## MgZn(SO4)2 in P2_1/c
r2SCAN results
E(VB) − E(VB−1): 0.00 eV

## RbLaTeBr2 in Cmcm
r2SCAN+rVV10 results
E(VB) − E(VB−1): 0.00 eV

## MgIn2Br3Cl in Immm
r2SCAN+rVV10 results
E(VB) − E(VB−1): 0.33 eV

## LiAg2VSe4 in I-42m
r2SCAN+rVV10 results
E(VB) − E(VB−1): 0.23 eV

## (H3O)CF3SO3 in P2_1/c
r2SCAN+rVV10 results
E(VB) − E(VB−1): 0.00 eV

## SiSe2 in I4/mcm
r2SCAN+rVV10 results
E(VB) − E(VB−1): 1.55 eV

## LiAl2PN4 in I-42m
r2SCAN results
E(VB) − E(VB−1): 0.66 eV

## ordered Sb2Se0.75S2.25 in P-1
r2SCAN+rVV10 results
E(VB) − E(VB−1): 0.00 eV

## Sr6N3BrF2 in P-3m1
r2SCAN results
E(VB) − E(VB−1): 0.00 eV

## K2SnCl4·H2O in Pnma
r2SCAN results
E(VB) − E(VB−1): 0.00 eV

## Bi6MgO7(PO4)2 in C2
r2SCAN results
E(VB) − E(VB−1): 0.00 eV

## LaPaN2Te in I4mm
r2SCAN results
E(VB) − E(VB−1): 0.00 eV

## CsHoBeS3 in Cmcm
r2SCAN+rVV10 results
E(VB) − E(VB−1): 0.00 eV

## GeO2 in I-42d
r2SCAN results
E(VB) − E(VB−1): 0.00 eV

## Sr6TeSe3S2 in C2/m
r2SCAN+rVV10 results
E(VB) − E(VB−1): 0.09 eV

## KTl2VSe4 in I-42m
r2SCAN+rVV10 results
E(VB) − E(VB−1): 0.17 eV